With r2SCAN+rVV10, we obtain for monoclinic red lead (Pb3O4) (space group #14) a mean distance from Pb to its 3 nearest neighbours of 2.198 Å.